At the DFT (r2SCAN) level, the silicon vacancy on the silicon-terminated (110) face of B20-type RhSi (ideal cut, lowest-energy termination) (remark: not checked against measurements) shows an E_f^eff at 300 °C (relative to stoichiometric bulk) of 0.65 eV.